Computed values

LAK with a full core hole on r2SCAN geometries predicts that an O atom (neighbours Ga at 1.95 Å (which has 5 O), Ga at 1.97 Å (5 O), Ga at 2.09 Å (5 O), Zn at 2.21 Å (5 O)) in amorphous Ga-Zn oxide (Ga:Zn = 5:1) (defect-free, quenched sample 1, 1 eV broadening, energy scale calibrated to ZnO's measured peak) (remark: such values missed their lab check; a learned potential made the glass) has an oxygen K-edge XAS onset (0.25 Mb cross-section threshold) of 532.44 eV, an O K-edge absorption centroid position in the 528–548 eV window of 538.77 eV, an energy position of peak 1 of 3 in the O K-edge X-ray absorption near-edge structure of 533.7 eV, an O K-edge XAS peak position (peak 2 of 3) of 540.2 eV and a photon energy at the 3rd of 3 O K-edge absorption maxima of 542.3 eV.
r2SCAN meta-GGA predicts that an O atom (bonded to 5 Zn; 2.87 Å from the defect) at an O vacancy (charge +2; the missing O was bonded to 2 In and 2 Zn; nearest metals In at 2.2 Å, Zn at 2.2 Å, In at 2.4 Å, Zn at 2.5 Å and Zn at 3.2 Å) in amorphous In-Zn oxide (In:Zn = 1:5) (remark: not checked against measurements; a learned potential made the glass; the structure isn't a minimum in HSE06; without the cell's charged background, about 0.2 eV higher per unit of positive charge; with the core hole its sign may differ) has an O 1s binding energy shift without final-state effects, relative to the O average in the defect-free film of 0.28 eV and an initial-state oxygen 1s core-electron binding energy minus that of the same atom without the defect of 0.42 eV.
r2SCAN ΔSCF on r2SCAN+rVV10 geometries predicts that a C atom (in C2F2; bonded to F and C, and to N of the surface) of reacted hexafluorobutadiene (split into C2F3 (on N and Si), C2F2 (on N and Si) and F (on Si)) on bare β-Si3N4(0001) (coverage 0.67 per nm²) (remark: its lab check passed, but had no case like this; the surface is metastable, as it has a lower form; other products may be lower) has a C 1s binding energy (referenced to the vacuum level of the adsorbate-free surface, calibrated to one measured line) of 293.21 eV.
rev-vdW-DF2 predicts that the band of the skeletal bend at CH bonded to two C and Hf (the 2nd highest in wavenumber of 3 such; 2 modes per cell) at the reacting site after the step Si-H* + Hf(MeCp)2Me(OMe) → Si-Hf(MeCp)2(OMe)* + CH4 on H/Si(100)-(2×1) at 1 ML coverage (one H on each dimerized Si) (in-plane cell area of 1.2 nm²) (remark: the product may have lower forms) has an intensity-weighted band centre (harmonic) of 600 1/cm.
HSE06 ΔSCF gives an O atom (bonded to 3 Si at 1.77 to 1.89 Å; 2.3 Å from the defect's centre; 1.9 Å into the amorphous SiO2 from the Si0.75Ge0.25/SiO2 interface at the channel's upper face) at a Si dangling bond (backed by one Ge, one O and one Si) with added S (charge +1; at the Si0.75Ge0.25/SiO2 interface at the channel's upper face) in a stack of Si0.75Ge0.25(001) channel strained to Si with HfO2/SiO2 as gate dielectric (remark: atoms' shifts narrowly missed their lab check; one small model of the interface; the alloy is an ordered stand-in; the defect has rebonded away from its first site) an O 1s core-level shift relative to the mean binding energy inside the defect-free amorphous SiO2 on the channel's upper face of 1.63 eV.
r2SCAN on HSE06 geometries gives Ga on Zr's site next to Nb on Zr's site in monoclinic ZrO2 (P21/c) (charge +1, spin 1/2, about C1 symmetry, nucleus: O with 1 Ga at 2.15 Å and 2 Zr at 2.27 to 2.31 Å, with the most spin) (remark: a lower, rearranged state exists; in a test radical the isotropic part was over 25% off the all-electron value) an a_iso(¹⁷O) of -95.7 MHz and an anisotropic ¹⁷O hyperfine coupling constant b (A∥ = a + 2b) of -119 MHz.
r2SCAN+rVV10 gives CF2 on OCH3-functionalized α-cristobalite SiO2(101) (4.9 OCH3 per nm²) (associative (non-dissociative) adsorption at 0.61 nm⁻²) (remark: not checked against measurements; distant slab atoms move, so it may depend on the cell's size; at best metastable, as a reacted form is lower in r2SCAN+rVV10) a ΔE_ads (negative means binding) of -0.25 eV.
LAK on r2SCAN geometries predicts that an O atom (bonded to 1 In and 2 Ga; 2.70 Å from the defect) at interstitial H (charge -1; as H on metal; nearest metals Ga at 1.5 Å, In at 2.5 Å, Ga at 2.6 Å, Ga at 3.1 Å and In at 3.4 Å) in amorphous In-Ga-O with In:Ga = 2:1 (remark: such values missed their lab check; a learned potential made the glass; usually not the lowest form at this charge; includes a lasting rearrangement of the glass) has an electric quadrupole coupling constant C_Q of the O-17 nucleus of 5.97 MHz.
dielectric-dependent r2SCAN hybrid on r2SCAN geometries gives P substituting for C at the Si-core basal-plane 30° Shockley partial in SiC (P63mc) (4H polytype, Burgers vector 1/3⟨1-100⟩, line along ⟨11-20⟩, glide plane (0001), core structure: glide set, with its core atoms paired along the line, one defect per 12.3 Å of line) (remark: the same calculation in r2SCAN missed its lab check in Si) a segregation energy to the dislocation for charge state +1, sign chosen so that positive means attraction of 1.01 eV.
rev-vdW-DF2//r2SCAN+rVV10 predicts that the removal of one surface atom as NbF5(g) on initially bare NbN(100), after replacing 5.2 N per nm² by 3 F each (0.78 nm² cell) (remark: not checked against measurements; a rebuilt layer, which a real surface needn't reach; an upper bound; the slab may be too thin) has a ΔE_removal at the most favorable site found, with any ligands drawn from the surface of 3.37 eV.
ωB97M-V//ωB97X-D3(BJ) gives the silyl-transfer reaction InF3 + SiH2Cl2 → In(SiHCl2)F2 + HF in the gas phase an Eckart tunneling correction factor for the highest transition state at 100 °C of 1.3, an Eckart tunneling correction factor for the highest transition state at 200 °C of 1.2, an Eckart tunneling correction factor for the highest transition state at 300 °C of 1.1 and an Eckart tunneling correction factor for the highest transition state at 400 °C of 1.1.
rev-vdW-DF2 gives HI* dissociation into H* and I* on Cl-covered Mo(110) (8.9 Cl atoms nm⁻²) (in-plane cell area 1.12 nm²) (remark: the layer rearranges into a higher form than its reference, and a lower one may exist; the barrier may be too low, as DFT didn't follow the whole path) a transition-state I–H bond length for the bond being broken of 1.96 angstrom, an imaginary frequency of the transition state (magnitude, rigid slab) of 704 1/cm, a q_Bader(ads) at the TS of -0.33 e and a change in forward activation energy on including zero-point energy of -0.06 eV.
HSE06 hybrid DFT predicts that iridium on the gallium site in gallium nitride GaN (charge +1, spin 1/2, about Cs symmetry, nucleus: Ga with 4 N at 1.93 to 1.99 Å, 3.13 Å from the atom with the most spin, mean of 2 alike) has a ⁶⁹Ga quadrupolar coupling constant C_Q of 14.7 MHz, an asymmetry of the EFG tensor of 0.65, a N↑ − N↓ in the atom's Voronoi cell of 0.000 electrons, a net s-electron spin within the atom's projector augmented-wave sphere of -0.001 electrons, an integrated p spin density inside the atomic PAW sphere of -0.001 electrons and a d-orbital spin population in the atom's PAW sphere of 0.001 electrons.
r2SCAN+rVV10 gives a surface O atom (bonded to 5 Al; 2.2 Å below the adsorbate-free surface's top heavy atom; one of 2 alike) beside intact adsorbed SnCl4 on clean α-Al2O3(0001) (at a coverage of 0.73/nm²) (remark: partly dissociated, with a bond stretched by over 18%; at best metastable, as a reacted form is lower) a shortest O–Al bond length of 1.87 angstrom and a longest O–Al bond of 2.08 angstrom.
rev-vdW-DF2 gives the band of the symmetric C-H stretch of CH3 bonded to Si (2 modes per cell) at the reacting site after the step SiMe3(NMe2) → SiMe3* + NMe2* on bare (100) facet of MgO (in-plane cell area of 1.4 nm²) (remark: such values missed their lab check in r2SCAN+rVV10; the product may have lower forms) an intensity-weighted band centre (harmonic) of 2927 1/cm.
r2SCAN meta-GGA predicts that hydrogen hopping between interstitial positions in niobium silicide NbSi2 (P6222) (highest saddle point on the [001] migration path, H adjacent to 2 Si and 1 Nb) has a minimum H-Si distance of 1.64 angstrom, a minimum H-Nb distance of 1.82 angstrom, a shortest distance from H to any Si site of the undistorted host lattice of 1.31 angstrom and a site-to-site distance d for the H jump of 1.16 angstrom.
r2SCAN-D4//ωB97X-D3(BJ) gives the gas-phase dissociation MoO2H(iPr-amd) → Mo(O)H(iPr-amd) + O (iPr-amd: N,N'-diisopropylacetamidinato) (remark: not checked against measurements; a ground state's spin is unsure) a BDE at 0 K of 6.58 eV.
rev-vdW-DF2 predicts that atomic H adsorbed on Al-terminated γ-TiAl(110) precovered with 4.4 N(CH3)2 per nm² (1.37 nm² cell) has a Bader net charge Q_ads of -0.77 e, a change in work function due to adsorption of 0.01 eV and a top harmonic vibrational frequency of the adsorbed species of 1249 1/cm.
r2SCAN meta-GGA predicts that Mn diffusion along the Σ11 [1-10] symmetric tilt boundary with a (332) boundary plane in fcc Cu (remark: this method missed its lab check; may depend on the cell's width) has an energy barrier for Mn interstitial or interstitialcy migration along [11-3] of 1.52 eV.
r2SCAN+rVV10 predicts that a polar o-phase (Pca21) HfO2 (111) film with 10 layers of metal ions and vacuum on both sides (polar axis [001], no adsorbates) (remark: not checked against measurements) has a vertical distance from cation layer 1 to cation layer 2, counted from the surface with positive bound charge of 2.944 angstrom, a vertical distance from cation layer 2 to cation layer 3, counted from the surface with positive bound charge of 2.957 angstrom, a vertical distance from cation layer 3 to cation layer 4, counted from the surface with positive bound charge of 2.958 angstrom, a vertical distance from cation layer 4 to cation layer 5, counted from the surface with positive bound charge of 2.958 angstrom, a vertical distance from cation layer 5 to cation layer 6, counted from the surface with positive bound charge of 2.958 angstrom and a vertical distance from cation layer 6 to cation layer 7, counted from the surface with positive bound charge of 2.959 angstrom.
HSE06 hybrid DFT gives Sr on B's site in BN (F-43m) (remark: not converged with the cell's size; not checked against measurements) a zero-phonon energy for electron capture at a centre of charge 0 of 3.83 eV, a reorganisation energy λ for electron capture by a centre of charge 0 of 0.74 eV, a mean phonon energy ħω for electron capture at q = 0 of 94 meV, a lower bound on the Huang–Rhys factor S for electron capture in charge state 0 of 7.8, a classical electron capture barrier ΔE_b (initial charge 0) of 3.25 eV and a peak emission energy E_em for electron capture at charge 0 (if radiative) of 3.10 eV.
r2SCAN+rVV10//rev-vdW-DF2 gives CH3NCH2(ads) → CH3NCH(ads) + H(ads) on the Pt(111) surface (remark: not checked against measurements) a surface reaction energy ΔE, each adsorbate in its own cell of -0.33 eV.
DD-PBE0 on HSE06 geometries gives the complex formed by sulfur on the oxygen site and sulfur on the oxygen site in zinc oxide ZnO (charge +1, spin 1/2, about Cs symmetry, nucleus: Zn with 3 O at 1.94 to 1.95 Å and 1 S at 2.28 Å, 2.28 Å from the atom with the most spin, mean of 2 alike) (remark: this charge is never the stable one) a C_Q(⁶⁷Zn) of 16.1 MHz and a N↑ − N↓ in the atom's Voronoi cell of 0.003 electrons.
rev-vdW-DF2 predicts that the surface reaction Ta(CH3O)3(NH2)* → Ta(CH3O)2(NH2)* + CH3O* on the N termination of ε-phase TaN(10-11) (remark: this method missed its lab check) has an E_TS − E_IS, with the adsorbed reactant as initial state of 0.75 eV.
r2SCAN meta-GGA gives an O atom (bonded to 2 In and 1 Ga; 3.37 Å from the defect) at interstitial H (charge -1; as a hydroxyl; nearest metals Ga at 2.4 Å, Ga at 2.5 Å, In at 2.5 Å, Ga at 3.3 Å and Ga at 3.5 Å) in amorphous In-Ga-Zn oxide (In:Ga:Zn = 1:4:1) (remark: such values missed their lab check; a learned potential made the glass; the structure isn't a minimum in HSE06; metals trap two of the electrons, and in HSE06 such forms are almost never as stable as charge +1; includes a lasting rearrangement of the glass) an electric quadrupole coupling constant C_Q of the O-17 nucleus of 5.96 MHz and an asymmetry η_Q of the quadrupole coupling tensor of 0.14.
r2SCAN meta-GGA gives the H-S pair (interstitial H and S on Ru's site) in Ru (P63/mmc) (96-site supercell, 3.71 Å apart, sharing no host neighbours, H beside 6 Ru) a displacement of S from the ideal lattice site of 0.48 angstrom.
r2SCAN meta-GGA gives an unsupported Ø 0.48 nm nanowire with [10-10] axial orientation, made of Re (P63/mmc) (6 atoms per period) (remark: magnetic here, unlike the bulk, perhaps spuriously) a mean relative bond-length change Δd/d_0 on relaxing the ideal bulk-truncated structure of -6.7 % and a largest center-to-center distance between atoms across the nanowire of 3.0 angstrom.
harmonic transition-state theory on r2SCAN+rVV10//rev-vdW-DF2 predicts that RhF6* → RhF5* + F* on Rh(111) precovered with 7.9 CO/nm² (in-plane cell area 1.01 nm²) (remark: the same calculation in rev-vdW-DF2 missed its lab check on clean surfaces' barriers; the energy of spin polarization is rev-vdW-DF2's; the slab's lower magnetic state isn't used; may be too fast, as any rise to the separated fragments isn't counted) has a log10 of the forward rate constant in s⁻¹ at 200 °C of 6.2, a log10 of the forward rate constant in s⁻¹ at 300 °C of 7.4 and a log10 of the forward rate constant in s⁻¹ at 400 °C of 8.3.
DFT (PBEsol) gives the band of the symmetric Mo-C stretch of C bonded to Mo and O (one mode per cell) at the reacting site after the step Mo(CO)6 → Mo(CO)5* + CO* on uncovered (110) face of tungsten (in-plane cell area of 1.1 nm²) (remark: the product may have lower forms) an average length of the bonds undergoing the stretching vibration of 2.017 angstrom.
r2SCAN+rVV10 gives Ca-Zr co-doped h-BN-like GaN (8.33% Ca, 8.33% Zr of cation sites), constrained to be planar (wz (0001) in-plane lattice, ε_∥ = +2%, 1 SQS, Ga40Ca4Zr4N48) an average Bader charge of Ga of 1.68 e, an average Bader charge of Ca of 1.41 e, an average Bader charge of Zr of 2.33 e and an average Bader charge of N of -1.71 e.
HSE06 on r2SCAN geometries gives an O atom (bonded to 1 Ga and 3 Zn; 3.62 Å from the defect) at an O vacancy holding one H (charge +1; as H on metal; the missing O was bonded to 2 Ga and 1 Zn; nearest metals Zn at 1.9 Å, Ga at 2.0 Å, Ga at 3.1 Å, Zn at 3.3 Å and Zn at 3.5 Å) in amorphous Ga-Zn oxide (Ga:Zn = 1:1) (remark: such values missed their lab check; a learned potential made the glass) an electric quadrupole coupling constant C_Q of the O-17 nucleus of 4.66 MHz.
harmonic transition-state theory on RPBE//rev-vdW-DF2 predicts that SiHCl3* → SiHCl2* + Cl* on Si-terminated C54-TiSi2(111) with preadsorbed N(CH3)2 at 3.7 nm⁻² (in-plane cell area 1.36 nm²) (remark: the layer rearranges into a higher form than its reference, and a lower one may exist; the barrier may be too high, as the path starts above the reactants' lowest state; the surface itself rearranges; only an estimate, as no saddle converged) has a log10 of the reverse rate constant in s⁻¹ at 300 °C, per site at unit coverages of -3.8.